Computed values

| compound | symmetry | system | theory | remark | result |
|---|---|---|---|---|---|
| intermetallic Sc2CrNi9 | #123 | +1.5% [001] uniaxial strain, lateral dimensions fixed | PBEsol+DMFT | - | largest long-lived d-shell local moment in the paramagnetic state 1.761 μB; largest equal-time local magnetic moment of any d shell 2.668 μB; quasiparticle mass enhancement 1/Z 2.427 |
| rock-salt HgS | #225 | - | r²SCAN+D3(BJ) | - | D(E) averaged from about 0.2 eV below to about 0.2 eV above E_F 0.430 states/eV per atom; mean Fermi velocity ⟨v_F⟩ 5.320 10⁵ m/s |
| PtN2 (platinum nitride) | #205 | (111) plane strained biaxially by -1.5%, remaining dimensions unchanged | HSE06 | - | mean NN distance 1.620 Å; minimum first-shell distance around N 1.409 Å; longest N bond length in the first coordination shell 1.411 Å |
| YSc2Al2N5 (yttrium scandium aluminum nitride) | #160 | - | r²SCAN | - | CBM effective mass 0.33 mₑ |
| ordered Ba0.5Sr0.5AgTeF | #99 | - | HSE06 | - | theoretical band gap 2.3 eV |
| intermetallic Pt2NiCo3 | #12 | - | r²SCAN+rVV10 | - | formation energy per atom -0.1 eV atom⁻¹ |
| Ba3Ta2CrO9 (barium tantalum chromium oxide) | #164 | - | GGA-PBEsol | - | formation energy per atom -2.9 eV atom⁻¹ |
| intermetallic LuYTl6 | #123 | - | PET-OMAD-S (machine-learned potential) | - | arithmetic mean of the Voigt and Reuss shear moduli 15.67 GPa; VRH Young's modulus 42.63 GPa; elastic stiffness constant C11 63.72 GPa; elastic stiffness constant C12 45.96 GPa; elastic stiffness constant C13 43.70 GPa; elastic stiffness constant C33 63.48 GPa |
| intermetallic Ba4Zn2Al | #166 | - | GGA-PBEsol | - | softest optical mode frequency at q = 0 (negative if unstable) 42.36 cm⁻¹ |
| intermetallic Pt4NiGa | #65 | FM state | BLYP | doubtful: it includes the strain energy of another functional's geometry | formation energy per atom -0.2 eV atom⁻¹ |
| ZrTi2Pt2NiGe3 | P1 | P1 order with 56% unlike pairs | GGA-PBEsol | - | hole conductivity effective mass (directional harmonic mean) 0.732 mₑ; arithmetic mean of the Voigt and Reuss shear moduli 70.04 GPa; VRH Young's modulus 183.4 GPa; highest zone-center phonon frequency of the computed cell 295.7 cm⁻¹; energy per atom referenced to the Cm atomic arrangement -2.533 meV atom⁻¹; Hill-averaged Poisson ratio 0.309 |
| intermetallic YFe2NiGa4 | #166 | - | GGA-PBEsol | - | elastic stiffness constant C13 71.39 GPa; elastic stiffness constant C33 166.1 GPa; elastic stiffness constant C44 66.50 GPa; maximum local spin moment 0.250 μB; Hill-averaged Poisson ratio 0.285; longitudinal wave speed c_L in a polycrystal 5.198 km/s |
| H4Hg2N2BrCl | #25 | under biaxial strain of +2.4% in the (001) plane | PET-OMAD-S (machine-learned potential) | - | atomic volume 16 Å³/atom |
| ordered Ta0.5Nb0.5W0.5Mo0.5 | #65 | - | TM | - | theoretical band gap 0.0 eV |
| PTe | #63 | - | r²SCAN+rVV10 | - | D(E) averaged from about 0.2 eV below to about 0.2 eV above E_F 0.433 states/eV per atom |
| Ba2GaO3Br | #129 | - | MS1 | - | hole conductivity effective mass (directional harmonic mean) 1.778 mₑ |
| TiWAs2 | Pmc21 | - | GGA-PBEsol | - | formation energy per atom -0.5 eV atom⁻¹ |
| POCl3 | Pmn21 | at 3 GPa | LDA | - | theoretical lowest direct band-gap energy E_dir 4.615 eV |
| ordered Ge2.5Si0.5C2 | #160 | - | vdW-DF-cx | - | theoretical band gap 0.0 eV |
| Zr2Si | I4/mcm | - | vdW-DF-C09 | - | D(E) averaged from about 0.2 eV below to about 0.2 eV above E_F 0.535 states/eV per atom |
| intermetallic Ti3MoAl2 | #65 | lattice parameters set to Ti3MoGa2 values | LDA | - | D(E) averaged from about 0.2 eV below to about 0.2 eV above E_F 0.505 states/eV per atom |
| Ga5Te6 | C2/m | - | GGA-PBEsol | - | compression modulus 50 GPa |
| MgHgZn3Se5 | Imm2 | - | PET-MAD-S 1.6 (machine-learned potential) | - | softest optical mode frequency at q = 0 (negative if unstable) 26.86 cm⁻¹ |
| intermetallic Nb4Mo2Co7 | #160 | - | r²SCAN | doubtful: it includes the strain energy of another functional's geometry | formation energy per atom 0.0 eV atom⁻¹ |
| PtTaNbTe6 (platinum tantalum niobium telluride) | #8 | - | HSE12s | - | theoretical band gap 0.0 eV |
| ScTiIr2 | P4/mmm | - | GGA-PBEsol | - | formation energy per atom -0.9 eV atom⁻¹ |
| ordered Sn0.5Ge0.5Se0.5Te0.5 | #160 | +1% uniaxial deformation along [0001] | LDA | - | atomic volume 26 Å³/atom |
| Cd3Be2Te5 (cadmium beryllium telluride) | #160 | - | r²SCAN | - | theoretical lowest direct band-gap energy E_dir 1.542 eV |
| ordered Ba0.5Ca0.5Mg2P2 | #67 | - | GGA-PBEsol | - | CBM effective mass 0.27 mₑ |
| WReS4 | P-6m2 | - | rev-vdW-DF2 | - | D(E) averaged from about 0.2 eV below to about 0.2 eV above E_F 0.628 states/eV per atom |
| C6H12N3OP | #160 | P = 2 GPa | HSE12s | - | theoretical band gap 5.6 eV |
| C6H23N3NiO7Te | #2 | - | rVV10+U | - | maximum local spin moment 1.752 μB |